[N12] SSb₂W (#12), (110)-oriented surface, film 6.3 angstroms in thickness: N(E) within ~0.2 eV of E_F = 0.424 states/eV per atom
[hybrid DFT (HSE06)] WAs2 (C2/m), Ru substituting for W, 1 in 12 (remark: doubtful: it includes the strain energy of another functional's geometry): substitution energy E_sub = -0.4 eV
[MGGAC] thallous nitrite (#152): harmonic average of the effective mass of holes over crystal directions = 1.298 mₑ
[r2SCAN+D3(BJ)-ATM] ordered In₀.₈Ga₀.₂P (#82): calculated largest energy gap near the Fermi level = 1.236 eV, calculated energy of the lowest unoccupied state relative to the highest occupied state = 1.236 eV [experiment: In0.8Ga0.2P (alloy, F-43m): band gap = 1.54 eV (single crystal, 300 K, direct, absorption)]